First-principles data

ordered HfS1.5Se0.5 (Cm), ultrathin sheet, thickness of 3 layers by PBE0@PBE → computed band gap 2.42 eV
As2Hf12S19Se3 (P1), dopants far apart by r2SCAN+rVV10 (remark: doubtful: it includes the strain energy of another functional's geometry) → interaction energy of the pair (negative for attraction) -0.110 eV
In2NP (P3m1) by HSE → computed band gap 0.00 eV
Ga3Al3N4As2 (P1) by PBEsol+D3 → computed gap between filled and empty levels 0.000 eV
indium monosulfide (P63/mmc), ultrathin sheet, 1 ML by PBE0@PBE → ionization potential 7.23 eV
magnesium sulphide(10-10) surface (P63mc), 3.5-Å-thick slab by GGA-PBEsol (remark: doubtful: it includes the strain energy of another functional's geometry) → surface energy 0.79 J/m²
ordered InP0.5As0.5 (R3m), neutral antisite As on the In sublattice (next to 1 As and 3 P), 32 atoms per supercell, pure elements as reference by PBE+D3(BJ) (remark: doubtful: it includes the strain energy of another functional's geometry) → defect formation energy 1.78 eV
Bi2MgSn (R3m), Sb at the Sn position, sublattice concentration 1/7 by BLYP → density of states within about 0.4 eV of the Fermi level 0.338 states/eV per atom
cubic perovskite CsCaF3 (Pm-3m), neutral Ca-on-Cs antisite, 35-atom cell, from the pure elements by PBE+D3(BJ) (remark: doubtful: it includes the strain energy of another functional's geometry) → defect formation energy 1.98 eV
AgAu (R-3m) by GGA-PBE → density of states within about 0.2 eV of the Fermi level 0.284 states/eV per atom, mean Fermi velocity 13.26 10⁵ m/s
GaInNSb (P3m1), Sn at the Ga position, 25% Sn-doped by DFT-LDA → density of states within about 0.4 eV of the Fermi level 0.234 states/eV per atom
titanium orthosilicate (Cmmm), neutral O vacancy (next to 2 Si and 1 Ti), 24 atoms per supercell by revPBE → computed widest gap near the Fermi level 1.506 eV, computed gap between filled and empty levels 0.443 eV
CdMgSSe (R3m), neutral S vacancy, 28 atoms per supercell by GGA-PBE → mean outward shift of the defect site's first shell of neighbours -0.281 Å, largest shift of a host atom 0.492 Å
Cl6LiRb2Rh(10-10) surface (P-3m1), 17.9-Å-thick slab by PBE0@PBE → computed smallest direct gap 4.133 eV
InN3Sc2 (I4/mmm), neutral N vacancy (next to 1 In and 5 Sc), 30 atoms per supercell, pure elements as reference by DFT-LDA (remark: doubtful: it includes the strain energy of another functional's geometry) → defect formation energy 3.45 eV
bismuth oxytelluride(101) surface (I4/mmm), 3.8-Å-thick slab by r²SCAN → mean distance to the nearest neighbour 2.309 Å, distance between the film's outermost nuclei 1.895 Å, shortest distance between two atoms 2.104 Å